diamond cubic Si in Fd-3m, interstitial Al, charge +2, spin 1/2, about Td symmetry, nucleus: Si with 4 Si at 2.35 to 2.36 Å, 4.73 Å from the atom with the most spin, mean of 4 alike; r2SCAN on HSE06 geometries (remark: the isotropic part lacks core polarization); ²⁹Si isotropic hyperfine coupling constant -11.9 MHz; ²⁹Si dipolar hyperfine coupling T (A∥ = a_iso + 2T) -0.27 MHz